First-principles data

Calculations on gaseous Ru(C4H6)⁻ (doublet, anion of: (butadiene)ruthenium) with PBE0-D3(BJ)//ωB97X-D3(BJ) yield an electronic energy of the quartet relative to the doublet of 0.19 eV.
Calculations on the reaction O-SiMe2(NMe2)* + HCOOH → O-SiMe2(O2CH)* + HNMe2 (co-reactant's ligand exchange; following O-H* + SiMe2(NMe2)2 → O-SiMe2(NMe2)* + HNMe2; the grafted Si is bonded to one O of the surface) on α-cristobalite SiO2(101) with 4.9 single silanols per nm² (1.63 nm² cell) with ωB97M-V//r²SCAN+rVV10 (remark: not checked against measurements) yield an adsorption energy before reaction (negative if bound) of -0.28 eV, a reaction energy (from the separated reactants to the separated products) of -0.49 eV, a reaction energy (from the separated reactants to the adsorbed products, before desorption) of -0.80 eV and a desorption energy of the gaseous product of 0.31 eV.
Calculations on the gas-phase dissociation GeH(NH2)2⁻ → Ge(NH2)2 + H⁻ with ωB97M-V//ωB97X-D3(BJ) (remark: not checked against measurements) yield a dissociation energy at 0 K of 1.79 eV.
Calculations on the reaction Si-O + CH3OH → Si-OCH3 + H-O of one molecule with one Si-O bond in organosilicate glass (SiCOH) with two methyl groups to three Si (modelled as Si27C18O45H54) (at one 1.62 Å bond picked as typical, with the attacked Si bonded to 4 O, and the leaving O to 2 Si at an angle of 139° to the bond, with the molecule beside it, before it reacts) with r²SCAN+rVV10 (remark: the glass is a bond-switching model) yield a distance from the attacked Si to the leaving O of 1.62 Å, a distance from the attacked Si to the molecule's O of 4.99 Å, a distance from the molecule's O to the transferred H of 0.97 Å and a distance from the leaving O to the transferred H of 4.79 Å.
With a collision-limit estimate on ωB97M-V//PBE0-D3(BJ), we obtain for the gas-phase reaction ReCp(CO)2(OH2) → ReCp(CO)2 + H2O (remark: not checked against measurements) a log10 of an upper bound on the high-pressure rate constant in s⁻¹ (200 °C) of 6.5, a log10 of an upper bound on the high-pressure rate constant in s⁻¹ (300 °C) of 8.3 and a log10 of an upper bound on the high-pressure rate constant in s⁻¹ (400 °C) of 9.6.
Calculations on the reaction P-O + NH3 → P-NH2 + H-O of one molecule with one P-O bond in PSG with a 1:8 P:Si atomic ratio (modeled as Si<sub>32</sub>P<sub>4</sub>O<sub>74</sub>) (at the top of the barrier, for one 1.59 Å bond picked for a low TS, first shell of attacked P: 4 O, of leaving O: 2 P, angle at that O: 132°) with r²SCAN+rVV10 (remark: the glass is a bond-switching model; the highest of 2 saddles; a higher saddle may lie on the way) yield a distance from the attacked P to the leaving O of 2.15 Å, a distance from the attacked P to the molecule's N of 1.82 Å, a distance from the molecule's N to the transferred H of 1.03 Å and a distance from the leaving O to the transferred H of 2.28 Å.
With rev-vdW-DF2, we obtain for the reaction 3 IrCp(CO)2(g) + 10 SiH2I2(g) → Ir3Si5(s) + 3 CpH(g) + 5 SiI4(g) + 6 CO(g) + 17/2 H2(g) (remark: this method missed its lab check, putting depositions too far uphill) an electronic reaction energy of -2.27 eV, a reaction free energy with each gas at 1 bar (200 °C) of -7.32 eV, a reaction free energy with each gas at 1 bar (300 °C) of -8.29 eV and a reaction free energy with each gas at 1 bar (400 °C) of -9.25 eV.
Calculations on Zn_Sn defect in a free-standing 1T-SnS<sub>2</sub> monolayer with r²SCAN+rVV10 (remark: a further charge may be stable) yield a most stable charge with Fermi level in mid gap of 0.00 e.